Computed values

Formula  Theory  Remark  E_a,app along the proposed path (gas-phase reactant as reference) [eV]
bond scission of adsorbed SiH3OH that gives SiH2OH* and H* on ruthenium (10-15)  optB88-vdW//rev-vdW-DF2  the same calculation in rev-vdW-DF2 missed its lab check; it probably has a faster way to split; no saddle, as the path falls straight to the products; a reactant or product has no intact minimum  -2.65
the reaction Al(CH3)Cl2* → AlCl2* + CH3* on Mo(110)  r2SCAN+rVV10//rev-vdW-DF2  the same calculation in rev-vdW-DF2 missed its lab check; no saddle, as the path falls straight to the products; a reactant or product has no intact minimum; further bonds break past the saddle  -2.03
elementary step *SiBr3Cl → *SiBr2Cl + *Br on the Si/Ti-terminated (131) facet of TiSi2 (C54 structure, a < b < c)  rev-vdW-DF2  this method missed its lab check; it probably has a faster way to split; no saddle, as the path falls straight to the products; a reactant or product has no intact minimum  -1.15